| formula | symmetry | case | functional | computed band-gap energy [eV] |
|---|---|---|---|---|
| C8H8I4 | P2_1/c, No. 14 | +3% uniaxial strain along [010] | DSH | 4.58 |